[r2SCAN+rVV10] α-cristobalite SiO2(101) slab with single (Q3) silanols at a coverage of 4.9 nm⁻², Si atom (in C4H11NSi; bonded to N and 2 C, and to O of the surface) of the adsorbed product of the step O-SiMe2(NMe2)* + H → O-SiMe(NMe2)(CH2)* + H2 (earlier: SiMe2(NMe2)2 binds at O-H and loses NMe2 as HNMe2), coverage 0.61 per nm² (remark: the product may have lower forms): d(Si–N) = 1.76 Å, smallest bond length d(Si–C) = 1.83 Å, longest Si–C bond length = 1.85 Å, distance from adsorbate Si to the bonded surface O atom = 1.64 Å, z coordinate relative to the highest non-hydrogen atom of the slab without adsorbate = 1.6 Å
[RPBE at r2SCAN's lattice] cubic BN, vacancy-Si pair (V(B)–Si(B)), charge -1, Cs symmetry: length of the shortest Si–N bond at the defect center = 1.621 Å
[r2SCAN+rVV10] bare Ir(111), Si atom (in C2H6NSi; bonded to N, and to 3 Ir of the surface) of reacted SiH3(NMe2) (split into C2H6NSi (on Ir) and 3 × H (on Ir)), coverage 0.98 per nm² (remark: other products may be lower): d(Si–N) = 1.68 Å, shortest Si–Ir bond length to the surface = 2.29 Å, maximum Si–Ir bond distance to the substrate = 2.32 Å, z coordinate relative to the highest non-hydrogen atom of the slab without adsorbate = 1.8 Å
[r2SCAN+rVV10] adsorbate-free Rh (111) facet, Si atom (in C2H6NSi; bonded to N, and to 3 Rh of the surface) of reacted SiH3(NMe2) (split into C2H6NSi (on Rh) and 3 × H (on Rh)), coverage 1.01 per nm² (remark: other products may be lower): d(Si–N) = 1.69 Å, shortest Si–Rh bond length to the surface = 2.26 Å, maximum Si–Rh bond distance to the substrate = 2.30 Å, z coordinate relative to the highest non-hydrogen atom of the slab without adsorbate = 1.7 Å
[r2SCAN+rVV10] bare (100)-oriented silicon surface with asymmetric dimers in a primitive (2×2) pattern, Si atom (in C3H10NSi; bonded to N and 3 C) of reacted SiMe3(NHSiMe3) (split into C3H9Si (on Si) and C3H10NSi (on Si)), coverage 0.85 per nm² (remark: other products may be lower): d(Si–N) = 1.75 Å, d(Si–C) = 1.87 Å, z coordinate relative to the highest non-hydrogen atom of the slab without adsorbate = 2.6 Å
[r2SCAN+rVV10] bare Ru(0001), Si atom (in C5H16NSi2; bonded to N and 3 C) of reacted SiMe3(NHSiMe3) (split into C5H16NSi2 (on Ru) and CH3 (on Ru)), coverage 0.99 per nm² (remark: other products may be lower): d(Si–N) = 1.78 Å, smallest bond length d(Si–C) = 1.86 Å, longest Si–C bond length = 1.87 Å, z coordinate relative to the highest non-hydrogen atom of the slab without adsorbate = 3.5 Å
[r2SCAN+rVV10] bare, unpassivated (-111) surface of the monoclinic polymorph of ZrO2, Si atom (bonded to N and 3 C; one of 2 alike) of intact adsorbed SiMe3(NHSiMe3), coverage 0.75 per nm² (remark: at best metastable, as a reacted form is lower): d(Si–N) = 1.79 Å, smallest bond length d(Si–C) = 1.86 Å, longest Si–C bond length = 1.88 Å, z coordinate relative to the highest non-hydrogen atom of the slab without adsorbate = 2.7 Å
[r2SCAN+rVV10] pristine TiN (100) facet, Si atom (in C4H12NSi; bonded to N and 2 C, and to Ti of the surface) of the adsorbed product of the step SiMe2(NMe2)2 → SiMe2(NMe2)* + NMe2*, coverage 0.86 per nm² (remark: the product may have lower forms): d(Si–N) = 1.89 Å, smallest bond length d(Si–C) = 1.90 Å, longest Si–C bond length = 1.91 Å, distance from adsorbate Si to the bonded surface Ti atom = 2.61 Å, z coordinate relative to the highest non-hydrogen atom of the slab without adsorbate = 2.4 Å
[r2SCAN+rVV10] hydroxylated anatase TiO2(001) slab with 4.7 terminally bound OH per nm² of surface, Si atom (bonded to N and 3 C) of intact adsorbed SiMe3(NMe2), coverage 0.78 per nm² (remark: the real surface's full reconstruction is left out; at best metastable, as a reacted form is lower): d(Si–N) = 1.82 Å, smallest bond length d(Si–C) = 1.86 Å, longest Si–C bond length = 1.87 Å, z coordinate relative to the highest non-hydrogen atom of the slab without adsorbate = 2.0 Å
[r2SCAN] beta-N4Si3, Si self-interstitial, charge -2, Cs symmetry: length of the shortest Si–N bond at the defect center = 2.204 Å, net spin magnetic moment = 0 Bohr magnetons
[r2SCAN+rVV10] pristine α-Al2O3(0001), Si atom (bonded to N and 3 C; one of 2 alike) of intact adsorbed SiMe3(NHSiMe3), coverage 0.73 per nm²: d(Si–N) = 1.84 Å, smallest bond length d(Si–C) = 1.85 Å, longest Si–C bond length = 1.87 Å, z coordinate relative to the highest non-hydrogen atom of the slab without adsorbate = 3.3 Å
[r2SCAN+rVV10] bare RuAl(110), Si atom (bonded to 2 N and 2 C) of intact adsorbed SiMe2(NMe2)2, coverage 1.00 per nm²: d(Si–N) = 1.81 Å, smallest bond length d(Si–C) = 1.87 Å, longest Si–C bond length = 1.88 Å, z coordinate relative to the highest non-hydrogen atom of the slab without adsorbate = 3.2 Å
[r2SCAN+rVV10] gaseous tris(dimethylamino)(methyl)silane (SiMe(NMe2)3), Si atom (bonded to 3 N and C), isolated molecule: d(Si–N) = 1.72 Å, d(Si–C) = 1.87 Å
[PBEsol at r2SCAN's lattice] GaN, Si-Li pair (Si(Ga)–Li(Ga)), charge -1, Cs symmetry (remark: further local modes may be missing): length of the shortest Si–N bond at the defect center = 1.730 Å